Computed values

We ran r²SCAN+rVV10 on rev-vdW-DF2 geometries on an ordered monolayer of the silanetriol C18H40O3Si (O-H* + R-Si(OH)3 → O-Si(OH)2R* + H2O, R = octadecyl) on hydroxylated monoclinic HfO₂(-111) with 2.3 terminal and 2.3 bridging OH per nm² (4.58 molecules per square nanometre, with 2 in the computational cell) (remark: not checked against measurements; the silanes aren't cross-linked) and found that its reaction energy per molecule relative to the uncoated surface and gas-phase molecules (negative = favorable) is -2.55 eV. We ran rev-vdW-DF2 on an ordered monolayer of the phosphonic acid C12H27O3P (R-PO(OH)2 → RPO3H* + H*, R = dodecyl, H* on a surface anion) on bare rutile SnO₂(110) (2.33 molecules per square nanometre, with 1 in the computational cell) (remark: not checked against measurements; sensitive to the slab's thickness; protons moved, so the layer isn't quite the equation's product) and found that its reaction energy per molecule relative to the uncoated surface and gas-phase molecules (negative = favorable) is -4.55 eV and its area-normalized reaction energy with respect to the uncoated substrate and the vapor (negative values favorable) is -10.6 eV/nm². When an ordered monolayer of the phosphonic acid C18H39O3P (R-PO(OH)2 → RPO3H* + H*, R = octadecyl, H* on a surface anion) on pristine (10-10) face of AlN (2.59 molecules per square nanometre, with 2 in the computational cell) is calculated with optB88-vdW on rev-vdW-DF2 geometries (remark: not checked against measurements; protons moved, so the layer isn't quite the equation's product), the reaction energy per molecule relative to the uncoated surface and gas-phase molecules (negative = favorable) is -8.58 eV. When an ordered monolayer of the thiol C12H10S (R-SH → RS* + H*, R = biphenyl-4-yl, H* on a surface anion) on pristine (10-10) face of GaN (2.43 molecules per square nanometre, with 2 in the computational cell) is calculated with BEEF-vdW on rev-vdW-DF2 geometries (remark: not checked against measurements), the reaction energy per molecule relative to the uncoated surface and gas-phase molecules (negative = favorable) is -2.97 eV. We ran r²SCAN+rVV10 on rev-vdW-DF2 geometries on an ordered monolayer of C6H6O (R-OH → RO* + ½ H2, R = phenyl) on pristine (110) face of RuAl (3.99 molecules per square nanometre, with 2 in the computational cell) (remark: not checked against measurements; r2SCAN+rVV10's magnetism here may be an artefact) and found that its reaction energy per molecule relative to the uncoated surface and gas-phase molecules (negative = favorable) is -1.46 eV and its work function of the unfunctionalized surface is 4.82 eV. We ran rev-vdW-DF2 on an ordered monolayer of the alcohol C18H38O (R-OH → RO* + H*, R = octadecyl, H* on a surface anion) on pristine (100) face of MgO (3.79 molecules per square nanometre, with 1 in the computational cell) (remark: not checked against measurements; protons moved, so the layer isn't quite the equation's product) and found that its reaction energy per molecule relative to the uncoated surface and gas-phase molecules (negative = favorable) is -2.12 eV and its area-normalized reaction energy with respect to the uncoated substrate and the vapor (negative values favorable) is -8.0 eV/nm². When an ordered monolayer of the phosphonic acid C18H39O3P (R-PO(OH)2 → RPO3H* + ½ H2, R = octadecyl) on Ti(0001) (clean surface) (4.49 molecules per square nanometre, with 1 in the computational cell) is calculated with BEEF-vdW on rev-vdW-DF2 geometries (remark: not checked against measurements; r2SCAN+rVV10's magnetism here may be an artefact; without spin, though the layer may be magnetic), the reaction energy per molecule relative to the uncoated surface and gas-phase molecules (negative = favorable) is -4.39 eV. We ran rev-vdW-DF2 on an ordered monolayer of the alcohol C18H38O (R-OH → RO* + H*, R = octadecyl, H* on a surface anion) on bare tetragonal SrTiO3(001), TiO2-ended (4.95 molecules per nm², 3 per cell) (remark: not checked against measurements; protons moved, so the layer isn't quite the equation's product) and found that its reaction energy per molecule relative to the uncoated surface and gas-phase molecules (negative = favorable) is -2.80 eV and its area-normalized reaction energy with respect to the uncoated substrate and the vapor (negative values favorable) is -13.8 eV/nm². We ran BEEF-vdW on rev-vdW-DF2 geometries on an ordered monolayer of the thiol C12H10S (R-SH → RS* + ½ H2, R = biphenyl-4-yl) on Ir(111) (clean surface) (4.49 molecules per square nanometre, with 2 in the computational cell) (remark: not checked against measurements; a thicker slab probably binds a little more strongly) and found that its reaction energy per molecule relative to the uncoated surface and gas-phase molecules (negative = favorable) is -1.31 eV. When an ordered monolayer of the thiol C11H25NS (R-SH → RS* + ½ H2, R = 11-aminoundecyl) on pristine (100) face of TiN (4.48 molecules per square nanometre, with 2 in the computational cell) is calculated with rev-vdW-DF2 (remark: not checked against measurements), the reaction energy per molecule relative to the uncoated surface and gas-phase molecules (negative = favorable) is -2.14 eV, the area-normalized reaction energy with respect to the uncoated substrate and the vapor (negative values favorable) is -9.6 eV/nm² and the work function of the unfunctionalized surface is 3.19 eV. When an ordered monolayer of the amine C10H6F17N (R-NH2 → RNH2*, R = 1H,1H,2H,2H-perfluorodecyl) on bare hexagonal La2O3(0001) (2.99 molecules per nm², 2 per cell) is calculated with BEEF-vdW on rev-vdW-DF2 geometries (remark: not checked against measurements), the reaction energy per molecule relative to the uncoated surface and gas-phase molecules (negative = favorable) is -1.41 eV. When an ordered monolayer of the phosphonic acid C11H23O3P (R-PO(OH)2 → RPO3H* + ½ H2, R = undec-10-enyl) on Rh(111) (clean surface) (3.22 molecules per square nanometre, with 1 in the computational cell) is calculated with BEEF-vdW on rev-vdW-DF2 geometries (remark: not checked against measurements), the reaction energy per molecule relative to the uncoated surface and gas-phase molecules (negative = favorable) is -1.74 eV and the work function of the unfunctionalized surface is 5.37 eV.